Q: What does r2SCAN+U+rVV10 give for the (102) surface of FeWO4Cl (P4/nmm)?
A: The surface energy per unit area is 0.42 J m⁻².

Task: estimate the PBEsol result for the (01-11) surface of Sc3HfIrPt3BiSb3 (R3m) (remark: may be polar).
Answer: surface energy per unit area 1.58 J m⁻²

Task: estimate the r2SCAN+rVV10 result for the (1 0 3) surface plane of CoMn2Br6 (No. 58).
Answer: surface energy per unit area 0.31 J m⁻²

Task: estimate the r2SCAN result for the (10-11) surface plane of ZrNb3Fe8 (No. 164).
Answer: surface energy per unit area 2.59 J m⁻²

Q: What does r2SCAN give for the (2 2 1) surface plane of MoMn (No. 227)?
A: The surface energy per unit area is 2.57 J m⁻².

Task: estimate the r2SCAN result for the (11-26) surface plane of Ba3Ir2O9 (No. 167).
Answer: surface energy per unit area 0.67 J m⁻²

Q: What does r2SCAN give for the (1 1 2) surface plane of Ba4Mn2TaSbO11F (No. 109)?
A: The surface energy per unit area is 0.90 J m⁻².

Task: estimate the r2SCAN result for the (3 1 0) surface plane of Mn3SnB (No. 221).
Answer: surface energy per unit area 1.48 J m⁻²